ZrAgGa2 (P4/mmm), +3% biaxial strain in the (001) plane / MS2 / D(E) averaged from about 0.2 eV below to about 0.2 eV above E<sub>F</sub>: 0.364 states/eV per atom / mean magnitude of the group velocity on the Fermi surface: 6.507 10⁵ m/s
Hf<sub>3</sub>S<sub>4</sub>Te<sub>2</sub> (C2/m) / rVV10 / distance from hafnium to the closest atom in its first coordination shell: 2.516 Å / longest center-to-vertex distance in the Hf coordination polyhedron: 2.886 Å
W2O2IBr3 (P1) / HSE06 hybrid DFT / calculated E<sub>gap</sub>: 0.0 eV
InLi<sub>2</sub>RbBr<sub>5</sub>Cl (P1) / r2SCAN meta-GGA / average distance d<sub>avg</sub> from Br to the 3 nearest atoms: 2.736 Å
Ag2CdSiSe2Te2 (Fmm2) / GGA-PBEsol / formation energy: -0.2 eV/atom
Au<sub>2</sub>InAsS<sub>4</sub> (P1) / PET-OMat-S+D3(BJ) (machine-learned potential) / bulk modulus: 21 GPa
ScNbO4 (C2/m) / GGA-PBEsol / electron band mass: 0.99 m_0
Heusler SnRu<sub>2</sub>Zr / WC / D(E) averaged from about 0.2 eV below to about 0.2 eV above E<sub>F</sub>: 0.123 states/eV per atom